Calculated properties

formula & symmetry & method & remark & calculated band gap [eV] \\
\hline
HfSnO4 & P21/m & HSE06@PBE & - & 3.98 \\
Ni₃Cu₃Si₂ & R3̄m, #166 & LDA (VWN) & - & 0.00 \\
Ba₂RuSnO₆ & P4/mmm, #123 & HSEsol & - & 0.00 \\
SrInCrO4 & I4mm & r2SCAN & not the ground state; doubtful: the gap is so narrow that the bands may be crossed or inverted & 0.02 \\